Within r2SCAN ΔSCF, Cl on O's site next to Mg on Al's site in α-Al2O3 (space group R-3c) (charge 0, atom: Al with 5 O at 1.78 to 2.01 Å and 1 Cl at 2.12 Å, 2.1 Å from the defect) (remark: such values missed their lab check, which had only other elements) is found to have a core-level Al 2p binding-energy shift (relative to the perfect crystal) of 0.07 eV, an initial-state part of the Al 2p shift (relative to the perfect crystal) of 0.19 eV and a final-state (screening) part of the Al 2p shift (relative to the perfect crystal) of -0.12 eV. A surface Hf atom (bonded to 6 O, and to Cl of the adsorbate; 3.1 Å below the adsorbate-free surface's top heavy atom) beside intact adsorbed Si2Cl6 on HfO2 (amorphous, 6.7 surface OH per nm²) (coverage = 0.84/nm2) was studied in r2SCAN ΔSCF on r2SCAN+rVV10 geometries (remark: its lab check passed, but had no case like this; one small patch, and a learned potential made the glass; at best metastable, as a reacted form is lower; less sure for a transition metal in a compound), where its core-level Hf 4f7/2 binding-energy shift (relative to the substrate's own line) equals 0.54 eV, its initial-state part of the Hf 4f7/2 shift (relative to the substrate's own line) equals 0.54 eV and its final-state (screening) part of the Hf 4f7/2 shift (relative to the substrate's own line) equals 0.00 eV. the reaction Ru(EtCp)(dmpd)* + O* → Ru(CH3C(CH)CHC(CH2)CH3)(EtCp)* + OH* on Ru(10-15) precovered with 5.9 O per nm² (1.69 nm² cell, dmpd: 2,4-dimethylpentadienyl) was studied in optB88-vdW//rev-vdW-DF2 (remark: the same calculation in rev-vdW-DF2 missed its lab check on clean surfaces' barriers; the layer rearranges into a higher form than its reference, and a lower one may exist; the barrier may be far too high, as the path may not begin at the reactant's lowest pose; the search may have missed a lower arrangement of the layer), where its activation barrier from the separately adsorbed reactants equals 2.25 eV. Cr on Mg's site in MgO (space group Fm-3m) (charge +2, spin 1, about C2h symmetry, nucleus: Mg with 6 O at 2.06 to 2.14 Å, 3.01 Å from the atom with the most spin, mean of 8 alike) was studied in r2SCAN on HSE06 geometries (remark: the isotropic part lacks core polarization), where its isotropic ²⁵Mg hyperfine coupling a equals -0.89 MHz and its axial ²⁵Mg hyperfine coupling b (A∥ = a + 2b) equals -0.21 MHz. gaseous GeF(NH2) (name: amidofluorogermanium) was studied in binary-encounter-Bethe (BEB) theory on G0W0 levels//ωB97X-D3(BJ) (remark: this method missed its lab check), where its peak total electron-impact ionization cross section equals 7.19 Å². Within ωB97M-V//ωB97X-D3(BJ), gaseous Ru(NH2)(hfac)(CO)2⁻ (anion of: amidodicarbonyl(hexafluoroacetylacetonato)ruthenium) is found to have a ground-state spin multiplicity of 2. scission of surface-bound Co(CH2CHCH2)(CO)3 into surface-bound Co(CO)3 and CH2CHCH2 on the Co/Si termination of CoSi2(110) was studied in optB88-vdW//rev-vdW-DF2 (remark: this method puts whole depositions too far uphill; an adsorbed state has a lower form, perhaps behind a barrier), where its reaction energy (each species adsorbed separately) equals -2.37 eV. Within PBE0-D3(BJ)//ωB97X-D3(BJ), the product complex of the gas-phase ligand exchange Hf(N(CH3)2)3Cp + AlH3 → HfH(N(CH3)2)2Cp + AlH2(N(CH3)2) (in the singlet electronic state) (remark: not checked against measurements) is found to have an enthalpy at 298 K relative to the separated reactants of -169.1 kJ/mol.